| Crystal | Symmetry | Case | Theory | Remark | Result | experiment |
|---|---|---|---|---|---|---|
| Cd<sub>4</sub>H<sub>5</sub>F<sub>3</sub> | P-43m, no. 215 | - | DFT-PBEsol | doubtful: it includes the strain energy of another functional's geometry | alloy formation enthalpy from the Fm-3m parent compounds CdF<sub>2</sub> and CdH<sub>2</sub> -3.922 meV atom⁻¹ | - |
| Ag2GeO3 | Pmmn | (100) surface, 6.1 Å film | DFT-PBEsol | - | IP 5.43 eV | - |
| ZrSnSi<sub>2</sub>O<sub>8</sub> | Immm, no. 71 | - | HSE06@PBE | - | calculated band gap 4.02 eV | - |
| LaSi<sub>2</sub>NbO<sub>8</sub> | I-4m2, no. 119 | (100) surface, 10.3 Å film | HSE06@PBE | - | calculated band gap 4.40 eV | - |
| KLuF4 (potassium lutetium tetrafluoride) | R-3m | (11-20)-oriented surface, film thickness 7.7 Å | DFT-PBEsol | - | conduction band minimum below the vacuum level 1.32 eV | - |
| In<sub>2</sub>AlAs<sub>3</sub> | P3m1, no. 156 | (11-20) surface, 6.4 Å film | DFT-HSE06 | - | calculated E<sub>g</sub>^dir 1.350 eV | - |
| rock-salt lutetium mononitride | - | (001) surface, 9.5 Å film | PBE+rVV10L | - | IP 3.38 eV | - |
| β-lithium gallium oxide | - | (100) surface, 8.1 Å film | DFT-HSE06 | - | conduction band minimum below the vacuum level 3.24 eV | - |
| dicesium trisulfide (Cs<sub>2</sub>S<sub>3</sub>) | Cmc2<sub>1</sub>, no. 36 | (100) surface, 11.4 Å film | PBE0@PBE | - | conduction band minimum below the vacuum level 2.02 eV | - |
| thallium arsenic selenide (Tl<sub>3</sub>AsSe<sub>3</sub>) | R3m, no. 160 | - | DFT-PBEsol | - | calculated maximum gap around the Fermi energy 0.706 eV; calculated energy gap between occupied and unoccupied states 0.706 eV | band gap 1.3 eV |
| SrPtZnGa | R3m | - | DFT-PBEsol | without LO-TO splitting | highest optical phonon frequency at Γ 213 cm^-1 | - |
| α-PbO2-type SnO2 | Pbcn | (100) surface, 9.5 Å film | DFT-r2SCAN | - | IP 8.29 eV | SnO2 (P42/mnm): ionisation energy 7.9 eV |
| Mg<sub>3</sub>GaAlO<sub>6</sub> | R3m, no. 160 | neutral Ga vacancy, 44-atom cell | HSE03 | - | calculated maximum gap around the Fermi energy 2.987 eV; calculated energy gap between occupied and unoccupied states 0.000 eV; M<sub>tot</sub> per cell 3 μB; largest atomic spin magnetic moment 0.672 μB | - |
| In<sub>3</sub>Al<sub>5</sub>P<sub>8</sub> | Cm, no. 8 | Ga substituting for Al (site 4 of 5), 1 in 10 | DFT-PBEsol | - | calculated maximum gap around the Fermi energy 1.380 eV; calculated energy gap between occupied and unoccupied states 1.380 eV | - |
| Sc3AlN4 | I4/mmm | Ti substituting for Sc (site 2 of 2), 1 in 12 | PET-MAD-S 1.6+D3(BJ) (machine-learned potential) | - | substitutional energy 0.67 eV | - |
| RuIr | P-6m2, no. 187 | Fe substituting for Ru, 8.33% Fe | DFT-PBEsol | - | cell length a 2.706 angstrom; cell length c 4.297 angstrom; ⟨d<sub>NN</sub>⟩ (dopant site, 12-fold coordination) 2.671 angstrom; relative change in volume per atom -0.586 % | - |
| Ge<sub>2</sub>STe | R3m, no. 160 | (11-20) surface, 6.0 Å film | DFT (LDA) | - | IP 4.94 eV | - |
| NbW<sub>2</sub>MoSe<sub>8</sub> | Imm2, no. 44 | P substituting for Se (site 1 of 4), 6.25% P | PBE+D3(BJ) | doubtful | DOS within ~0.4 eV of E<sub>F</sub> 0.370 states/eV per atom | - |
| Ga<sub>2</sub>NP | R3m, no. 160 | (11-20) surface, 7.1 Å film | DFT-PBE | - | specific surface energy 0.44 J m⁻² | - |
| Au<sub>3</sub>Y<sub>3</sub>Se<sub>5</sub>S | R3, no. 146 | - | DFT-PBE | - | Γ-point frequency of the computational cell's topmost phonon branch 277.8 cm^-1; alloy formation enthalpy from the P3m1 parent compounds AuYS<sub>2</sub> and AuYSe<sub>2</sub> -16.89 meV atom⁻¹ | - |
| TiNbSi<sub>2</sub> | Cmmm, no. 65 | (010) surface, 4.5 Å film | WC | - | WF 3.46 eV | - |
| rock-salt HfN | Fm-3m | neutral N interstitial, 32-atom cell, N-rich | DFT-PBE | - | formation energy E<sub>f</sub> 2.88 eV | - |
| Hf<sub>4</sub>C<sub>3</sub>N | Pm-3m, no. 221 | Ta substituting for Hf (next to 6 C), 1 in 16 | PET-OMat-S (machine-learned potential) | - | substitutional energy 0.58 eV | - |
| AlIn<sub>2</sub>GaAs<sub>4</sub> | P-42m, no. 111 | - | PBE+D3 | - | formation energy from the elements -0.31 eV per atom | - |
| SnGeSi<sub>2</sub>O<sub>8</sub> | P1, no. 1 | - | rigid-ion Morse (force field) | - | G<sub>H</sub> 18.65 GPa; Young's modulus (Voigt–Reuss–Hill average) 17.27 GPa; Γ-point frequency of the computational cell's topmost phonon branch 1062 cm^-1; ν (Hill average) -0.537; polycrystalline P-wave velocity 2.971 km/s; transverse sound velocity v<sub>t</sub> of the polycrystalline aggregate 2.441 km/s | - |
| HfTi<sub>4</sub>VN<sub>6</sub> | P3m1, no. 156 | - | rSCAN | - | DOS within ~0.4 eV of E<sub>F</sub> 0.479 states/eV per atom | - |
| NiCuIn | P3m1, no. 156 | (11-20) surface, 8.4 Å film | MACE-MPA-0 (machine-learned potential) | - | specific surface energy 1.09 J m⁻² | - |
| Mo3ReS8 | Imm2, no. 44 | - | r2SCAN+rVV10 | - | DOS within ~0.4 eV of E<sub>F</sub> 0.228 states/eV per atom | - |
| monteponite (cadmium(II) oxide) | - | (001) surface, 12.0 Å film | DFT-PBEsol | doubtful: it includes the strain energy of another functional's geometry | specific surface energy 0.75 J m⁻² | CdO (Fm-3m): mean surface energy 0.5 J/m² (rough surface enthalpy from heat of dissolution of powder, heat of solution calorimetry) |
| tellurium-I | - | (10-11) surface, 8.4 Å film | DFT-PBE | - | WF 5.19 eV | Te (P3121): work function 4.7 eV (polycrystal, preferred literature value) |
| TaNbAsP | Imm2, no. 44 | (100) surface, 8.4 Å film | DFT-PBE | - | calculated band gap 0.00 eV | - |
| KBiTe<sub>2</sub> | R-3m, no. 166 | P substituting for Te, under -0.8% of biaxial strain in the (0001) plane, 1 in 14 | DFT-PBE | - | cell length a 4.560 angstrom; cell length c 24.98 angstrom; ⟨d<sub>NN</sub>⟩ (dopant site, 6-fold coordination) 3.174 angstrom; relative change in volume per atom -0.508 % | - |